Calculated properties

compound; space group; case; theory; remark; magnetization M [μB/atom]
orthorhombic K2CuVSe4; Fddd; (100) facet, 4.2 Å film; DFT-r2SCAN; -; 0.25
tetragonal Fe4Co3Pd; I4/mmm; (100) facet, 3.8 Å film; HISS; -; 2.38
hexagonal KVSe2; P63/mmc; (11-20) facet, 3.5 Å film; DFT-HSE06; -; 0.50
hexagonal Fe6BSiGe; P-6; -; DFT-r2SCAN; -; 1.51
tetragonal NdZnAsO; P4/nmm; -; DFT-HSE06; -; 0.75
cubic NbRhSb; F-43m; (110) facet, 8.7 Å film; DFT-r2SCAN; doubtful; 0.00
monoclinic ScCr2Te4; C2/m; -; DFT-HSE06; -; 1.00
NiAu; -; (001) surface slab, about 14 Å thick; DFT (LDA); -; 0.23